First-principles data

Pt7Cu3Al2 in C2/m, (001) surface; DFT (r2SCAN); E_surf: 1.09 J m-2
monoclinic Ga15CuAs15I in Cm, (110) facet; DFT (r2SCAN); E_surf: 0.49 J m-2